[r2SCAN+rVV10] hydroxylated m-ZrO2(-111) at a bridging OH coverage of 4.5 nm⁻², O atom (bonded to N, and to Zr of the surface) of intact adsorbed N2O, adsorption density 0.75 nm⁻²: bond distance R(O–N) = 1.19 Å, adsorbate–surface O–Zr bond length = 2.60 Å, perpendicular height above the outermost heavy atom of the adsorbate-free substrate = 0.9 Å